Calculated properties

When C15 Laves phase CeRh₂ is calculated with r²SCAN, the states at the Fermi level is 1.24 per eV per atom.

We ran HSE06 on BaSn₂Te₃ (space group Pmc2₁) and found that its theoretical least direct gap is 0.97 eV, its theoretical band gap with spin-orbit coupling is 0.84 eV and its theoretical least direct gap with spin-orbit coupling is 0.91 eV.

When Ra₂CdO₂Cl₂ (space group C2/m) is calculated with r2SCAN+rVV10, the nearest neighbours (Cd–O) is 2.01 Å, the nearest neighbours (Ra–O) is 2.61 Å and the nearest neighbours (Cd–Cl) is 3.14 Å.

We ran r²SCAN on Ti₂MnFePt₂Al₂ (space group P4̄m2) (remark: metallic, and in good metals electrons carry most of the heat) and found that its bulk over shear modulus is 1.91, its longitudinal sound speed is 5.82 km/s, its transverse sound speed is 3.23 km/s, its mean sound speed is 3.60 km/s, its Debye temperature is 448 K and its minimum lattice thermal conductivity is 1.2 W/(m K).